Simulation summary

rhombohedral Bi2Se3 in R-3m, Mg on Bi's site | DFT-HSE06 (remark: this method missed its lab check) | maximum stable charge state, q_max: 0.00 e | lowest stable defect charge state: -1 e
tetragonal ordered Mg0.5Zn0.5Se in P-4m2, interstitial oxygen atom (O_i), ordered phase of the alloy | r²SCAN+rVV10 with HSE06 band edges (remark: a lower state may be missing) | maximum stable charge state, q_max: 1 e | lowest stable defect charge state: -2 e
zinc blende AlP in F-43m, silver replacing aluminum (Ag_Al) | DFT-HSE06 | maximum stable charge state, q_max: 1 e | lowest stable defect charge state: -2 e
Al7BN8 in Cm, interstitial Si, an ordered alloy | r²SCAN with HSE06 band edges (remark: a lower state may be missing; the guest may have taken a host atom's site) | maximum stable charge state, q_max: 4 e